| Compound | Space group | Method | Result |
|---|---|---|---|
| Ta<sub>2</sub>Cu<sub>3</sub>Ge | P6<sub>3</sub>/mmc | r2SCAN | imaginary part of the interband dielectric function at 3 eV 13; imaginary part of the interband dielectric function at 5 eV 11 |
| Eu2PdSi3 | P6/mmm | r2SCAN | imaginary part of the interband dielectric function at 0.5 eV 44; imaginary part of the interband dielectric function at 0.75 eV 29; imaginary part of the interband dielectric function at 1 eV 16; imaginary part of the interband dielectric function at 1.25 eV 13; imaginary part of the interband dielectric function at 1.5 eV 14; imaginary part of the interband dielectric function at 2 eV 13 |
| CoPd<sub>3</sub>Al<sub>6</sub> | P3m1 | r2SCAN | imaginary part of the interband dielectric function at 3 eV 8.9; imaginary part of the interband dielectric function at 5 eV 9.1 |
| CsKPdH<sub>4</sub> | I-4m2 | r2SCAN | shortest Pd–H distance 1.65 Å; shortest Cs–H distance 3.04 Å; shortest K–H distance 3.04 Å |
| Ba<sub>3</sub>Pt<sub>2</sub>Zn<sub>4</sub> | C2/m | r2SCAN | imaginary part of the interband dielectric function at 0.5 eV 54; imaginary part of the interband dielectric function at 0.75 eV 29; imaginary part of the interband dielectric function at 1 eV 23; imaginary part of the interband dielectric function at 1.25 eV 22; imaginary part of the interband dielectric function at 1.5 eV 16; imaginary part of the interband dielectric function at 2 eV 11 |
| La2YCuTe5 | Cmc21 | r2SCAN+rVV10 shifted to the HSE06 gap | calculated absorption onset energy minus bandgap 0.32 eV; optical absorption edge at 10 μm⁻¹ (direct transitions only) 1.28 eV; α at 589 nm (direct transitions only) 7.5 per μm; ideal solar cell efficiency for a 0.5 μm thick absorber with direct absorption only 18.3 % |
| Rb<sub>3</sub>SrMg<sub>2</sub>F<sub>9</sub> | P-3m1 | r2SCAN | r²SCAN energy gap without spin-orbit interaction 7.65 eV |
| La3Pd2AgIn3 | P-62m | r2SCAN | principal component of the electric field gradient at the lanthanum site -5.12 ×10²¹ V/m²; electric field gradient asymmetry η at the lanthanum nucleus 0.23; abs(C<sub>Q</sub>) for La 25.5 MHz; highest ν<sub>NQR</sub>(La) 5.44 MHz; principal component of the electric field gradient at the palladium site 16.9 ×10²¹ V/m²; electric field gradient asymmetry η at the palladium nucleus 0.00 |